DFT results

Within DFT (r2SCAN), La2Ni3Ge [P-6m2, hexagonal] (remark: the magnetic order is undecided) is found to have a magnetic moment of 0.08 μB per atom.